Relaxed structures from a DFT study of these cases:
- bulk tetragonal (P4mm) PbTiO3; stress-free
- bulk fcc Au; stress-free
- a shorted capacitor of tetragonal (P4mm) PbTiO3 (001) between Au(001) electrodes; 17 cation planes thick, ending in TiO2, fcc Au strained to fit the film, abrupt single-domain model

They can include metastable forms, forms that only their symmetry keeps from distorting, and reference structures, such as a clean host or a free molecule. Many lattices were held, and may come from another functional. Learned potentials proposed many of the starting structures, and made any amorphous part.

A periodic stack of film and electrode (10 Au, 26 O, 8 Pb and 9 Ti atoms), relaxed in r2SCAN+rVV10 with its third lattice vector free:
53
Lattice="3.8785 0 0 0 3.8785 0 0 0 46.6099" pbc="T T T"
O 1.939 0 1.639
O 0 1.939 1.639
Ti 1.939 1.939 1.924
O 1.939 1.939 3.72
Pb 0 0 4.069
O 1.939 0 5.728
O 0 1.939 5.728
Ti 1.939 1.939 6.004
O 1.939 1.939 7.802
Pb 0 0 8.157
O 1.939 0 9.815
O 0 1.939 9.815
Ti 1.939 1.939 10.091
O 1.939 1.939 11.889
Pb 0 0 12.244
O 1.939 0 13.904
O 0 1.939 13.904
Ti 1.939 1.939 14.18
O 1.939 1.939 15.979
Pb 0 0 16.336
O 1.939 0 17.997
O 0 1.939 17.997
Ti 1.939 1.939 18.273
O 1.939 1.939 20.072
Pb 0 0 20.429
O 1.939 0 22.089
O 0 1.939 22.089
Ti 1.939 1.939 22.367
O 1.939 1.939 24.166
Pb 0 0 24.522
O 1.939 0 26.182
O 0 1.939 26.182
Ti 1.939 1.939 26.46
O 1.939 1.939 28.264
Pb 0 0 28.605
O 1.939 0 30.213
O 0 1.939 30.213
Ti 1.939 1.939 30.549
Au 1.939 0 32.973
Au 0 1.939 32.973
Au 0 0 35.249
Au 1.939 1.939 35.215
Au 1.939 0 37.466
Au 0 1.939 37.466
Au 0 0 39.723
Au 1.939 1.939 39.739
Au 1.939 0 41.933
Au 0 1.939 41.933
O 1.939 0 44.203
O 0 1.939 44.203
Ti 1.939 1.939 44.493
O 1.939 1.939 46.264
Pb 0 0 46.567
